Computed values

gas-phase reaction Ca(dmap)2 + H2O → Ca(OH)(dmap) + Hdmap, dmap: 1-dimethylamino-2-propoxo by ωB97M-V//PBE0-D3(BJ) (remark: not checked against measurements; the saddle lies below the separated products; the reactants first form a complex; the barrier from the reactants' complex may be much higher) -> Gibbs free energy of activation at 500 K and 1 bar (one step, relative to separated reactants) -15 kJ/mol, Gibbs free energy of activation at 700 K and 1 bar (one step, relative to separated reactants) 18 kJ/mol